Relaxed structures from a DFT study of these cases:
- S on C's site with added H near the interface of SiO2 on 4H-SiC(11-20)
- S on C's site near the interface of SiO2 on 4H-SiC(11-20)

They can include metastable forms and reference structures, such as a clean host or a free molecule. Learned potentials proposed many of the starting structures, and made any amorphous part.

A periodic cell (C79H4O57SSi106, charge +1, net moment 1 μB), relaxed in r2SCAN:
247
Lattice="10.6618 0 0 0 10.0772 0 0.455 0.5969 26.1351" pbc="T T T"
C 8.109 2.125 0.51
Si 2.817 0.17 0.603
C 2.835 2.089 0.573
C 4.565 7.091 0.638
Si 6.357 7.637 0.649
C 6.429 9.534 0.621
Si 8.13 0.227 0.705
Si 4.582 5.199 0.692
C 10.065 7.233 0.73
C 1.099 9.525 0.74
Si 1.032 2.647 0.759
Si 6.339 2.74 0.752
C 0.948 4.543 0.763
C 6.349 4.612 0.797
Si 9.935 5.365 0.762
Si 1.189 7.681 0.869
Si 9.036 2.744 2.116
Si 0.142 0.187 2.206
Si 5.465 0.164 2.154
C 5.477 2.052 2.246
Si 3.713 2.683 2.165
C 3.702 4.566 2.221
C 7.288 7.122 2.208
Si 3.736 7.727 2.226
Si 9.064 7.785 2.216
C 3.692 9.63 2.178
C 9.032 9.672 2.218
C 0.135 2.071 2.255
C 9.043 4.634 2.251
Si 1.929 5.177 2.267
Si 7.265 5.239 2.286
C 2.001 7.047 2.355
Si 2.821 0.183 3.724
Si 8.149 0.211 3.741
C 2.814 2.075 3.726
C 8.153 2.103 3.708
Si 6.4 7.747 3.745
C 1.049 9.624 3.749
C 6.378 9.631 3.715
Si 1.033 2.696 3.778
Si 6.372 2.698 3.763
C 1.038 4.577 3.803
C 6.37 4.587 3.798
Si 4.599 5.214 3.757
Si 9.931 5.228 3.784
C 4.633 7.114 3.755
C 9.936 7.129 3.769
Si 1.056 7.735 3.802
Si 0.158 0.184 5.287
Si 5.489 0.183 5.264
C 0.153 2.075 5.316
C 5.488 2.076 5.304
Si 3.71 2.7 5.269
Si 9.042 2.709 5.272
C 3.712 4.589 5.302
C 9.043 4.596 5.317
Si 1.937 5.219 5.317
Si 7.268 5.224 5.313
C 1.947 7.115 5.333
C 7.278 7.12 5.295
Si 3.723 7.74 5.279
Si 9.049 7.75 5.294
C 3.714 9.629 5.27
C 9.04 9.641 5.285
Si 2.827 0.186 6.803
Si 8.158 0.19 6.818
C 2.825 2.08 6.819
C 8.155 2.083 6.826
Si 1.046 2.703 6.844
Si 6.379 2.704 6.834
Si 4.608 5.221 6.83
Si 9.938 5.226 6.841
C 4.615 7.115 6.818
C 9.941 7.122 6.838
Si 1.054 7.745 6.847
Si 6.388 7.745 6.82
C 1.05 9.633 6.835
C 6.382 9.632 6.815
C 1.051 4.592 6.86
C 6.382 4.593 6.854
Si 3.723 7.744 8.329
C 3.721 9.632 8.345
Si 5.498 10.265 8.349
Si 0.161 0.19 8.369
C 0.159 2.083 8.397
C 5.494 2.082 8.384
Si 3.716 2.706 8.351
Si 9.046 2.707 8.367
C 3.722 4.594 8.381
C 9.052 4.595 8.382
Si 1.945 5.223 8.386
Si 7.278 5.225 8.377
C 1.95 7.121 8.39
C 7.278 7.12 8.369
Si 9.053 7.747 8.361
C 9.049 9.635 8.363
C 2.822 2.083 9.884
C 8.161 2.083 9.919
Si 1.046 2.708 9.937
Si 6.385 2.703 9.921
C 1.063 4.595 9.937
C 6.394 4.597 9.93
Si 4.619 5.214 9.912
Si 9.947 5.222 9.907
C 4.624 7.114 9.876
C 9.95 7.117 9.899
Si 1.046 7.749 9.91
Si 6.405 7.753 9.894
C 1.054 9.639 9.917
C 6.392 9.635 9.897
Si 2.82 10.28 9.858
Si 8.173 10.266 9.897
Si 3.63 7.812 11.254
Si 3.703 2.672 11.418
C 7.325 7.122 11.433
Si 9.115 7.752 11.438
C 3.716 9.649 11.392
C 9.072 9.637 11.433
Si 5.502 10.269 11.423
C 5.49 2.08 11.476
C 10.823 2.094 11.514
Si 9.054 2.709 11.452
C 3.727 4.565 11.457
C 9.071 4.596 11.454
Si 1.953 5.218 11.473
Si 7.295 5.219 11.456
C 1.94 7.12 11.467
Si 10.843 10.271 11.471
C 2.783 2.043 12.91
C 8.151 2.068 12.993
Si 6.395 2.687 13.03
C 6.421 4.579 13.023
Si 4.608 4.957 13.042
Si 9.987 5.239 12.973
C 10 7.123 12.988
Si 6.616 7.838 12.97
C 1.059 9.627 13.021
C 6.415 9.672 12.953
Si 2.815 10.25 12.951
Si 8.189 10.261 12.966
Si 1.063 2.734 13.072
C 1.121 4.635 13.051
S 4.573 7.137 13.077
Si 1.122 7.756 13.073
C 3.877 9.626 14.308
Si 3.608 2.539 14.463
Si 9.03 2.733 14.461
C 9.071 4.615 14.488
Si 7.324 5.3 14.518
C 7.336 7.168 14.518
Si 9.094 7.708 14.513
C 9.058 9.563 14.455
Si 10.773 10.214 14.547
Si 5.559 10.259 14.545
C 10.777 2.035 14.613
C 5.422 2.063 14.563
C 3.743 4.448 14.622
Si 2.023 5.325 14.619
C 2.006 7.21 14.683
Si 3.556 8.129 15.28
H 8.559 9.941 15.355
H 2.928 1.985 15.652
O 0.991 4.974 15.825
O 9.792 6.922 15.82
O 4.866 7.313 15.848
O 6.29 9.496 15.806
O 5.542 2.696 15.879
O 6.443 5.036 15.866
Si 10.059 5.288 15.935
O 0.578 9.476 15.928
O 8.492 2.33 15.971
O 0.377 2.408 16.028
Si 5.016 4.272 16.027
Si 6.401 7.855 16.004
Si 1.38 8.106 16.289
O 2.871 8.697 16.645
Si 9.716 2.78 16.977
O 9.621 4.409 17.231
O 4.323 4.589 17.429
O 7.097 7.5 17.417
O 0.984 7.273 17.617
O 9.712 2.045 18.377
Si 7.079 8.105 18.945
Si 4.426 4.292 19.018
O 5.615 8.797 19.019
Si 1.404 7.695 19.138
O 8.408 9.034 19.068
O 2.988 7.989 19.245
O 3.918 2.806 19.305
O 5.982 4.411 19.417
O 0.443 8.96 19.451
O 3.668 10.394 19.556
O 3.53 5.338 19.834
Si 4.195 8.909 19.79
Si 9.268 2.161 19.933
O 7.714 2.545 20.029
Si 9.657 9.284 20.092
Si 3.246 1.684 20.232
O 1.163 6.461 20.158
O 7.205 7.084 20.178
O 1.649 1.912 20.269
O 9.555 0.729 20.581
Si 6.804 3.723 20.634
O 10.146 3.223 20.766
Si 2.358 5.653 20.91
Si 0.954 2.898 21.349
O 7.701 4.85 21.341
O 9.582 8.409 21.427
O 4.449 8.571 21.35
O 1.761 4.285 21.49
Si 7.154 6.336 21.616
O 5.771 3.195 21.728
O 3.689 1.71 21.784
O 5.625 6.343 22.149
O 2.998 6.505 22.128
Si 4.367 7.333 22.389
Si 4.96 2.168 22.651
O 0.973 2.209 22.825
O 8.068 6.953 22.799
Si 8.921 8.322 22.882
O 5.865 0.894 22.993
O 7.924 9.537 23.202
Si 7.153 0.666 23.938
O 8.051 2.021 23.916
O 4.429 7.915 23.89
O 4.516 2.89 24.014
O 10.039 3.755 24.04
O 10.116 8.266 23.977
Si 0.847 3.096 24.171
O 2.209 3.993 24.337
O 7.595 4.562 24.426
Si 8.636 3.296 24.727
Si 3.637 3.666 25.104
Si 3.975 8.364 25.361
Si 10.312 8.989 25.401
O 6.46 10.506 25.408
O 4.322 5.096 25.511
Si 7.784 5.803 25.484
O 7.47 7.43 25.46
O 0.985 9.957 25.512
O 3.879 10.002 25.463
O 9.165 10.128 25.523
O 0.75 2.445 25.655
H 6.015 2.903 25.727
O 9.393 5.659 25.661
O 2.491 7.748 25.69
H 1.929 5.533 26.025

A periodic cell (C79H4O57SSi106, charge +2), relaxed in r2SCAN:
247
Lattice="10.6618 0 0 0 10.0772 0 0.455 0.5969 26.1351" pbc="T T T"
C 8.104 2.122 0.513
Si 2.806 0.17 0.608
C 2.826 2.089 0.577
Si 6.345 7.633 0.649
C 6.42 9.528 0.607
Si 8.12 0.223 0.7
Si 4.573 5.199 0.703
C 4.555 7.088 0.651
C 10.054 7.231 0.735
C 1.09 9.524 0.749
Si 1.022 2.644 0.757
Si 6.332 2.734 0.754
C 0.935 4.54 0.767
C 6.338 4.606 0.803
Si 9.924 5.363 0.767
Si 1.179 7.68 0.873
Si 5.45 0.16 2.147
Si 9.023 2.739 2.118
Si 0.127 0.183 2.209
C 5.464 2.048 2.25
Si 3.701 2.679 2.169
C 3.687 4.562 2.23
C 7.272 7.117 2.213
Si 3.721 7.723 2.234
Si 9.048 7.781 2.218
C 3.677 9.627 2.188
C 9.016 9.668 2.22
C 0.121 2.066 2.254
C 9.029 4.63 2.257
Si 1.914 5.173 2.27
Si 7.251 5.233 2.29
C 1.986 7.042 2.362
Si 2.802 0.177 3.729
Si 8.129 0.205 3.741
C 2.796 2.069 3.732
C 8.136 2.098 3.713
Si 6.381 7.742 3.747
C 6.359 9.625 3.718
Si 1.015 2.69 3.777
Si 6.354 2.692 3.766
C 1.019 4.571 3.809
C 6.351 4.581 3.804
Si 4.58 5.208 3.763
Si 9.912 5.222 3.787
C 4.614 7.108 3.766
C 9.917 7.124 3.776
Si 1.036 7.729 3.804
C 1.029 9.618 3.756
Si 0.134 0.178 5.288
Si 5.466 0.176 5.266
C 0.131 2.068 5.319
C 5.466 2.068 5.31
Si 3.688 2.692 5.272
Si 9.019 2.702 5.273
C 3.689 4.581 5.311
C 9.021 4.588 5.324
Si 1.915 5.212 5.319
Si 7.245 5.216 5.317
C 1.923 7.107 5.34
C 7.255 7.113 5.305
Si 3.7 7.733 5.284
Si 9.025 7.743 5.297
C 3.691 9.621 5.285
C 9.015 9.633 5.294
Si 2.799 0.178 6.812
Si 8.129 0.182 6.821
C 2.799 2.071 6.828
C 8.129 2.075 6.833
Si 1.02 2.694 6.843
Si 6.353 2.694 6.837
Si 4.583 5.211 6.834
Si 9.911 5.217 6.843
C 4.589 7.106 6.829
C 9.913 7.114 6.848
Si 1.026 7.736 6.845
Si 6.361 7.737 6.824
C 1.022 9.624 6.844
C 6.353 9.624 6.829
C 1.025 4.582 6.866
C 6.356 4.583 6.863
Si 3.692 7.733 8.329
C 5.463 2.071 8.395
C 10.79 2.073 8.401
Si 3.687 2.693 8.354
Si 9.015 2.697 8.367
C 3.692 4.582 8.391
C 9.022 4.584 8.39
Si 1.915 5.211 8.385
Si 7.249 5.214 8.38
C 1.92 7.109 8.393
C 7.246 7.11 8.383
Si 9.02 7.738 8.365
C 3.688 9.619 8.371
C 9.014 9.625 8.378
Si 5.466 10.255 8.359
Si 10.788 10.259 8.368
C 2.786 2.067 9.895
C 8.126 2.072 9.927
Si 1.011 2.696 9.934
Si 6.352 2.69 9.927
C 1.031 4.582 9.942
C 6.363 4.586 9.941
Si 4.588 5.195 9.914
Si 9.915 5.209 9.909
C 4.592 7.101 9.892
C 9.917 7.105 9.91
Si 1.007 7.737 9.895
Si 6.374 7.742 9.902
C 1.012 9.627 9.927
C 6.351 9.623 9.922
Si 2.779 10.269 9.877
Si 8.132 10.256 9.906
Si 3.573 7.814 11.23
Si 3.665 2.646 11.422
C 7.297 7.108 11.45
Si 9.083 7.741 11.444
Si 5.461 10.257 11.445
C 5.453 2.063 11.492
C 10.785 2.083 11.515
Si 9.016 2.696 11.454
C 3.691 4.537 11.462
C 9.04 4.584 11.463
Si 1.92 5.198 11.47
Si 7.265 5.199 11.462
C 1.904 7.104 11.455
C 3.673 9.636 11.456
C 9.015 9.625 11.458
Si 10.789 10.264 11.464
C 2.743 2.031 12.93
C 8.114 2.053 13.004
Si 6.362 2.654 13.047
C 6.396 4.544 13.035
Si 4.581 4.864 13.043
Si 9.952 5.229 12.977
S 4.613 7.038 12.996
C 9.965 7.114 13.007
Si 1.074 7.746 13.023
Si 6.632 7.838 12.991
C 0.998 9.617 13.02
C 6.329 9.658 13.01
Si 2.738 10.245 12.99
Si 8.131 10.252 12.996
Si 1.021 2.727 13.064
C 1.086 4.623 13.053
Si 3.569 2.525 14.484
Si 8.989 2.739 14.463
C 9.048 4.617 14.495
Si 7.302 5.279 14.522
C 7.31 7.153 14.545
C 3.734 9.584 14.47
C 9.01 9.555 14.487
Si 10.706 10.247 14.516
C 5.382 2.034 14.591
C 10.732 2.052 14.597
C 3.712 4.432 14.639
Si 1.978 5.285 14.614
C 2.021 7.18 14.594
Si 9.076 7.697 14.554
Si 5.486 10.234 14.626
Si 3.717 7.831 14.848
H 8.52 9.936 15.392
H 2.883 1.968 15.667
O 0.97 5.005 15.847
O 5.493 2.672 15.905
O 6.433 5.001 15.869
Si 10.03 5.292 15.949
O 9.778 6.925 15.862
O 4.829 7.219 15.86
O 3.111 9.204 15.903
O 6.211 9.445 15.863
O 0.6 9.557 15.893
O 8.457 2.33 15.97
O 0.342 2.42 16.008
Si 5.002 4.255 16.048
Si 6.37 7.807 16.046
Si 1.604 8.322 16.046
Si 9.683 2.779 16.977
O 9.594 4.406 17.236
O 4.344 4.611 17.449
O 1.523 7.534 17.416
O 7.059 7.459 17.452
O 9.683 2.026 18.36
Si 4.531 4.3 19.033
Si 1.686 7.796 19.026
Si 7.197 8.105 18.967
O 8.607 8.905 19.004
O 5.84 8.978 19.097
O 3.266 8.084 19.155
O 3.93 2.856 19.32
O 6.104 4.322 19.364
O 0.614 8.952 19.379
O 3.795 10.46 19.601
Si 4.402 9.01 19.837
Si 9.311 2.114 19.942
O 3.743 5.392 19.89
O 1.382 6.496 19.931
O 7.758 2.456 20.133
Si 9.823 9.228 20.054
O 7.235 7.069 20.185
Si 3.295 1.729 20.265
O 1.694 1.92 20.262
O 9.672 0.674 20.527
O 10.184 3.217 20.723
Si 6.864 3.687 20.655
Si 2.47 5.693 20.845
Si 0.998 2.94 21.312
O 7.742 4.839 21.346
O 1.795 4.344 21.384
O 9.72 8.38 21.406
O 4.577 8.605 21.383
Si 7.194 6.324 21.628
O 5.779 3.226 21.731
O 3.701 1.759 21.822
O 3.027 6.579 22.079
O 5.669 6.343 22.178
Si 4.421 7.351 22.399
Si 4.994 2.191 22.673
O 1.002 2.276 22.794
O 8.13 6.968 22.772
Si 8.991 8.334 22.843
O 5.904 0.91 22.975
O 7.987 9.557 23.137
Si 7.194 0.655 23.916
O 8.078 2.021 23.917
O 4.438 7.914 23.906
O 4.546 2.899 24.04
O 10.042 3.773 24.04
O 10.149 8.273 23.973
Si 0.855 3.125 24.162
O 2.224 4.011 24.331
O 7.59 4.56 24.427
Si 8.643 3.302 24.73
Si 3.641 3.671 25.112
Si 3.971 8.364 25.372
Si 10.311 8.987 25.403
O 6.476 10.476 25.377
O 4.316 5.103 25.521
Si 7.771 5.8 25.489
O 7.453 7.425 25.459
O 0.977 9.961 25.523
O 3.878 10.002 25.474
O 9.155 10.12 25.52
O 0.755 2.453 25.638
H 6.012 2.883 25.733
O 9.38 5.657 25.669
O 2.484 7.75 25.695
H 1.917 5.533 26.03

A periodic cell (C79H4O57SSi106, charge +2), relaxed in r2SCAN:
247
Lattice="10.6618 0 0 0 10.0772 0 0.455 0.5969 26.1351" pbc="T T T"
C 8.111 2.129 0.511
Si 2.82 0.181 0.602
C 2.835 2.096 0.575
C 4.564 7.095 0.64
Si 6.356 7.64 0.647
C 6.43 9.537 0.615
Si 8.131 0.232 0.703
Si 6.34 2.744 0.749
Si 4.583 5.204 0.69
C 10.064 7.236 0.733
C 1.098 9.532 0.738
Si 1.032 2.651 0.756
C 0.947 4.548 0.764
C 6.349 4.615 0.797
Si 9.933 5.366 0.761
Si 1.187 7.678 0.872
Si 5.465 0.169 2.15
Si 9.033 2.746 2.114
Si 0.139 0.189 2.213
C 5.477 2.057 2.247
Si 3.713 2.688 2.165
C 3.702 4.572 2.223
C 7.286 7.125 2.21
Si 3.737 7.731 2.226
Si 9.061 7.787 2.219
C 3.69 9.634 2.181
C 9.031 9.674 2.219
C 0.136 2.072 2.256
C 9.043 4.636 2.252
Si 1.928 5.179 2.267
Si 7.263 5.241 2.284
C 2.001 7.052 2.36
Si 2.82 0.188 3.725
Si 8.147 0.214 3.742
C 2.814 2.079 3.729
C 8.153 2.106 3.71
Si 6.399 7.75 3.745
C 6.377 9.633 3.715
Si 1.032 2.699 3.778
Si 6.371 2.701 3.762
C 1.036 4.581 3.806
C 6.369 4.59 3.799
Si 4.598 5.218 3.758
Si 9.929 5.23 3.784
C 4.631 7.117 3.758
C 9.934 7.131 3.771
Si 1.054 7.737 3.805
C 1.048 9.627 3.752
Si 0.156 0.188 5.29
Si 5.489 0.187 5.264
C 0.152 2.078 5.319
C 5.487 2.079 5.306
Si 3.709 2.703 5.27
Si 9.04 2.712 5.272
C 3.711 4.592 5.305
C 9.041 4.598 5.32
Si 1.936 5.222 5.318
Si 7.266 5.226 5.314
C 1.944 7.117 5.337
C 7.276 7.122 5.298
Si 3.721 7.743 5.28
Si 9.046 7.752 5.295
C 3.713 9.631 5.276
C 9.038 9.643 5.288
Si 2.823 0.191 6.803
Si 8.156 0.193 6.819
C 2.823 2.083 6.823
C 8.154 2.085 6.83
Si 1.044 2.707 6.845
Si 6.378 2.706 6.834
Si 4.606 5.223 6.831
Si 9.935 5.228 6.842
C 4.612 7.117 6.822
C 9.938 7.124 6.842
Si 1.051 7.747 6.848
Si 6.386 7.747 6.82
C 1.048 9.636 6.839
C 6.38 9.634 6.818
C 1.049 4.594 6.864
C 6.379 4.595 6.858
Si 5.497 0.191 8.349
Si 3.719 7.745 8.328
Si 0.156 0.194 8.368
C 0.157 2.086 8.401
C 5.491 2.084 8.389
Si 3.714 2.71 8.35
Si 9.043 2.709 8.367
C 3.719 4.596 8.387
C 9.049 4.597 8.386
Si 1.941 5.225 8.387
Si 7.275 5.226 8.377
C 1.946 7.123 8.395
C 7.275 7.121 8.373
Si 9.05 7.749 8.363
C 3.719 9.632 8.353
C 9.046 9.637 8.367
C 2.817 2.088 9.89
C 8.158 2.085 9.924
Si 1.04 2.712 9.938
Si 6.384 2.705 9.92
C 1.058 4.598 9.942
C 6.391 4.598 9.935
Si 4.617 5.213 9.913
Si 9.943 5.224 9.909
C 4.623 7.113 9.88
C 9.946 7.119 9.904
Si 1.041 7.75 9.909
Si 6.404 7.753 9.895
C 1.047 9.642 9.922
C 6.391 9.636 9.9
Si 2.81 10.288 9.854
Si 8.171 10.269 9.897
Si 3.621 7.81 11.245
Si 3.7 2.675 11.42
C 7.323 7.119 11.438
Si 9.115 7.75 11.443
C 3.721 9.646 11.391
C 9.064 9.636 11.44
Si 5.504 10.273 11.418
C 5.485 2.081 11.482
C 10.817 2.095 11.518
Si 9.048 2.712 11.454
C 3.723 4.571 11.466
C 9.067 4.598 11.46
Si 1.946 5.218 11.476
Si 7.291 5.216 11.459
C 1.936 7.121 11.47
Si 10.836 10.275 11.471
C 2.78 2.043 12.917
Si 2.794 10.258 12.932
C 8.144 2.071 13
Si 6.39 2.684 13.031
C 6.412 4.579 13.032
Si 9.981 5.239 12.979
C 9.998 7.123 12.996
Si 6.627 7.832 12.977
C 1.054 9.627 13.027
C 6.41 9.667 12.952
Si 8.192 10.267 12.974
Si 1.051 2.736 13.076
C 1.117 4.634 13.056
Si 4.598 4.946 13.056
S 4.575 7.152 13.075
Si 1.117 7.753 13.072
C 3.917 9.571 14.24
Si 3.595 2.538 14.475
Si 9.024 2.738 14.469
C 9.069 4.618 14.495
Si 7.324 5.295 14.526
C 7.335 7.164 14.527
Si 9.095 7.707 14.526
C 9.05 9.563 14.463
Si 10.762 10.224 14.549
C 10.771 2.041 14.617
C 5.408 2.058 14.577
C 3.735 4.442 14.635
Si 2.011 5.317 14.626
Si 5.586 10.255 14.558
C 2.01 7.204 14.679
Si 3.575 8.079 15.243
H 8.561 9.945 15.368
H 2.921 1.954 15.656
O 0.985 4.977 15.834
O 9.792 6.924 15.832
O 6.276 9.48 15.82
O 5.539 2.688 15.88
O 6.442 5.023 15.871
Si 10.053 5.29 15.948
O 4.87 7.284 15.851
O 0.571 9.49 15.93
O 8.485 2.329 15.974
O 0.37 2.412 16.029
Si 5.013 4.269 16.044
Si 6.405 7.835 16.023
Si 1.406 8.144 16.272
O 2.907 8.788 16.553
Si 9.709 2.778 16.987
O 9.613 4.407 17.237
O 4.323 4.589 17.439
O 7.103 7.485 17.428
O 1.06 7.299 17.595
O 9.704 2.037 18.38
Si 4.442 4.294 19.034
Si 7.102 8.102 18.958
O 5.65 8.816 19.022
Si 1.447 7.71 19.132
O 8.441 9.015 19.059
O 3.031 8.009 19.202
O 3.913 2.817 19.312
O 6.003 4.397 19.41
O 0.47 8.96 19.44
O 3.696 10.405 19.558
O 3.566 5.356 19.848
Si 4.227 8.922 19.79
Si 9.272 2.151 19.944
O 7.718 2.528 20.052
O 1.202 6.473 20.141
Si 9.684 9.275 20.091
Si 3.253 1.686 20.24
O 7.214 7.081 20.189
O 1.654 1.903 20.271
O 9.572 0.718 20.582
Si 6.813 3.718 20.642
O 10.154 3.221 20.762
Si 2.379 5.656 20.913
Si 0.962 2.897 21.345
O 7.709 4.846 21.347
O 4.46 8.566 21.347
O 9.607 8.399 21.424
O 1.772 4.285 21.474
Si 7.165 6.332 21.627
O 5.764 3.207 21.731
O 3.692 1.711 21.792
O 3.007 6.507 22.137
O 5.637 6.345 22.162
Si 4.377 7.334 22.393
Si 4.965 2.17 22.654
O 0.978 2.216 22.824
O 8.085 6.952 22.804
Si 8.937 8.322 22.878
O 5.876 0.897 22.986
O 7.941 9.539 23.196
Si 7.163 0.665 23.93
O 8.06 2.022 23.916
O 4.433 7.925 23.892
O 4.521 2.884 24.022
O 10.043 3.763 24.041
O 10.129 8.269 23.978
Si 0.85 3.103 24.168
O 2.212 4 24.338
O 7.595 4.564 24.426
Si 8.64 3.301 24.723
Si 3.639 3.671 25.101
Si 3.977 8.37 25.361
Si 10.31 8.986 25.402
O 6.467 10.503 25.402
O 4.322 5.101 25.512
Si 7.783 5.807 25.48
O 7.47 7.435 25.461
O 0.986 9.964 25.526
O 3.879 10.008 25.467
O 9.174 10.134 25.525
O 0.752 2.448 25.653
H 6.016 2.9 25.727
O 9.393 5.664 25.661
O 2.489 7.758 25.692
H 1.929 5.536 26.025

A periodic cell (C79H4O57SSi106, charge -1, net moment 1 μB), relaxed in r2SCAN:
247
Lattice="10.6618 0 0 0 10.0772 0 0.455 0.5969 26.1351" pbc="T T T"
C 8.11 2.119 0.514
Si 2.819 0.161 0.61
C 2.836 2.083 0.576
C 4.567 7.084 0.639
C 6.43 9.528 0.629
Si 8.132 0.219 0.715
Si 4.583 5.193 0.701
C 10.066 7.227 0.732
Si 6.359 7.631 0.659
C 1.1 9.518 0.742
Si 1.032 2.64 0.768
Si 6.34 2.734 0.763
C 0.949 4.537 0.767
C 6.351 4.606 0.804
Si 9.936 5.358 0.773
Si 1.191 7.674 0.875
Si 9.037 2.737 2.13
Si 0.146 0.179 2.216
Si 5.467 0.156 2.167
C 5.478 2.046 2.249
Si 3.714 2.676 2.177
C 3.704 4.56 2.224
C 7.291 7.116 2.211
Si 3.739 7.721 2.237
Si 9.067 7.779 2.228
C 3.694 9.624 2.177
C 9.035 9.666 2.22
C 0.137 2.063 2.258
C 9.046 4.628 2.255
Si 1.931 5.171 2.277
Si 7.267 5.233 2.298
C 2.003 7.04 2.355
Si 2.824 0.174 3.734
C 2.817 2.068 3.728
C 8.155 2.097 3.71
C 1.051 9.618 3.749
C 6.381 9.626 3.718
Si 8.152 0.204 3.754
Si 1.035 2.689 3.789
Si 6.374 2.692 3.776
C 1.041 4.571 3.805
C 6.373 4.582 3.801
Si 4.602 5.21 3.77
Si 9.934 5.223 3.795
C 4.636 7.109 3.755
C 9.94 7.124 3.769
Si 1.062 7.729 3.813
Si 6.402 7.742 3.757
Si 0.163 0.177 5.301
Si 5.491 0.177 5.282
C 0.156 2.067 5.316
C 5.492 2.071 5.306
Si 3.713 2.696 5.284
Si 9.046 2.703 5.285
C 3.717 4.586 5.304
C 9.047 4.59 5.318
Si 1.942 5.215 5.33
Si 7.271 5.22 5.327
C 1.951 7.11 5.33
C 7.28 7.115 5.295
Si 3.728 7.736 5.297
Si 9.051 7.745 5.308
C 3.717 9.624 5.266
C 9.044 9.636 5.285
Si 2.84 0.183 6.815
Si 8.163 0.18 6.831
C 2.828 2.078 6.818
C 8.16 2.078 6.827
Si 6.383 2.7 6.849
Si 4.611 5.227 6.846
C 4.613 7.118 6.825
C 9.946 7.118 6.834
Si 6.387 7.741 6.835
C 1.057 9.629 6.836
C 6.39 9.628 6.815
Si 1.051 2.697 6.854
C 1.056 4.582 6.857
C 6.387 4.59 6.856
Si 9.946 5.222 6.852
Si 1.062 7.737 6.858
C 3.735 9.641 8.329
C 0.167 2.082 8.395
C 5.503 2.08 8.386
Si 3.719 2.698 8.367
Si 9.056 2.703 8.378
C 3.73 4.587 8.38
C 9.061 4.591 8.382
Si 1.952 5.218 8.393
Si 7.286 5.224 8.388
C 1.945 7.102 8.374
C 7.288 7.118 8.366
Si 9.063 7.745 8.373
Si 3.708 7.759 8.38
C 9.055 9.631 8.361
Si 0.165 10.266 8.387
Si 5.501 10.262 8.359
C 2.828 2.068 9.882
C 8.174 2.078 9.919
Si 1.064 2.7 9.947
Si 6.396 2.699 9.933
C 1.073 4.589 9.936
C 6.408 4.588 9.928
Si 4.631 5.214 9.92
Si 9.963 5.229 9.914
C 4.657 7.095 9.863
C 9.97 7.121 9.894
Si 6.412 7.747 9.902
Si 1.1 7.763 9.921
C 1.049 9.649 9.917
C 6.4 9.633 9.898
Si 2.836 10.231 9.877
Si 8.184 10.258 9.909
Si 3.572 7.872 11.143
Si 3.708 2.664 11.424
C 3.737 4.556 11.449
C 7.339 7.123 11.43
Si 9.126 7.752 11.437
C 9.085 9.635 11.437
C 3.733 9.685 11.412
Si 5.506 10.268 11.443
C 5.505 2.083 11.475
C 10.835 2.094 11.517
Si 9.069 2.705 11.458
C 9.084 4.594 11.451
Si 1.968 5.217 11.481
Si 7.307 5.224 11.458
C 1.93 7.101 11.483
Si 10.857 10.267 11.479
C 2.792 2.043 12.911
C 8.163 2.062 12.992
Si 6.404 2.691 13.032
C 6.439 4.58 13.016
Si 4.627 4.994 13.025
Si 10.003 5.239 12.97
S 4.562 7.138 13.03
C 10.007 7.119 12.984
Si 6.59 7.838 12.962
C 1.078 9.624 13.02
C 6.428 9.674 12.961
Si 2.866 10.232 13.017
Si 8.19 10.248 12.972
Si 1.086 2.728 13.077
C 1.131 4.628 13.055
Si 1.136 7.756 13.076
C 3.822 9.71 14.414
C 5.436 2.073 14.549
Si 3.617 2.524 14.466
Si 9.043 2.723 14.454
C 9.082 4.608 14.486
Si 7.331 5.307 14.509
C 7.342 7.17 14.509
Si 9.096 7.709 14.498
C 9.08 9.561 14.458
Si 5.491 10.252 14.542
C 10.789 2.021 14.618
C 3.763 4.46 14.601
Si 2.052 5.339 14.611
Si 10.805 10.193 14.55
C 2.009 7.218 14.687
Si 3.552 8.22 15.303
H 8.571 9.933 15.354
H 2.913 2.108 15.687
O 1.009 4.973 15.82
O 9.795 6.916 15.812
O 4.864 7.351 15.846
O 6.314 9.515 15.791
O 5.561 2.708 15.878
O 6.453 5.046 15.866
Si 10.077 5.286 15.917
O 0.594 9.451 15.944
O 8.502 2.334 15.975
O 0.39 2.401 16.038
Si 5.022 4.279 15.992
Si 6.395 7.879 15.972
Si 1.369 8.055 16.293
O 2.848 8.563 16.751
Si 9.73 2.788 16.963
O 9.643 4.414 17.23
O 4.335 4.588 17.416
O 7.089 7.521 17.407
O 0.911 7.243 17.641
O 9.717 2.063 18.38
Si 7.06 8.112 18.921
Si 4.42 4.288 18.991
O 5.589 8.789 19.034
Si 1.366 7.677 19.134
O 8.377 9.059 19.084
O 3.94 2.792 19.3
O 2.951 7.957 19.315
O 5.964 4.425 19.436
O 0.427 8.958 19.468
O 3.629 10.379 19.559
O 3.499 5.308 19.821
Si 4.166 8.898 19.792
Si 9.267 2.173 19.924
O 7.712 2.556 20.034
Si 9.639 9.296 20.089
Si 3.244 1.684 20.221
O 1.127 6.447 20.172
O 7.202 7.09 20.163
O 1.65 1.934 20.27
O 9.551 0.743 20.583
Si 6.798 3.732 20.634
O 10.14 3.228 20.78
Si 2.342 5.654 20.9
O 7.695 4.859 21.341
Si 0.95 2.906 21.354
O 9.566 8.428 21.432
O 4.44 8.588 21.363
O 1.751 4.293 21.514
Si 7.147 6.348 21.598
O 5.782 3.195 21.744
O 3.694 1.71 21.775
O 5.618 6.351 22.135
O 2.996 6.506 22.115
Si 4.359 7.339 22.383
Si 4.958 2.168 22.651
O 0.975 2.207 22.828
O 8.055 6.961 22.791
Si 8.91 8.327 22.885
O 5.858 0.893 23.003
O 7.913 9.54 23.213
Si 7.147 0.669 23.949
O 8.047 2.022 23.92
O 4.422 7.904 23.892
O 4.507 2.886 24.014
O 10.038 3.747 24.044
O 10.105 8.265 23.98
Si 0.849 3.093 24.177
O 2.21 3.991 24.341
O 7.6 4.561 24.43
Si 8.636 3.292 24.74
Si 3.636 3.66 25.114
Si 3.976 8.355 25.367
Si 10.309 8.982 25.408
O 6.458 10.507 25.417
O 4.325 5.089 25.514
Si 7.785 5.797 25.496
O 7.471 7.424 25.464
O 0.982 9.952 25.512
O 3.876 9.994 25.462
O 9.163 10.125 25.526
O 0.753 2.44 25.657
H 6.02 2.906 25.731
O 9.396 5.654 25.666
O 2.488 7.743 25.689
H 1.93 5.528 26.03
